- HCOOH on hydroxylated α-quartz SiO₂(0001) with 9.7 geminal (Q2) silanols per nm², coverage 0.70 × 10¹⁴ cm⁻², molecular state: rev-vdW-DF2//r²SCAN+rVV10 (remark: the same calculation in r2SCAN+rVV10 missed its lab check) E_ads (negative for stable adsorption) -0.56 eV